Computed values

* NiCoO2 in R-3m, start: r²SCAN: DFT (r2SCAN) Eg (r2SCAN starting point of G0W0) 0.85 eV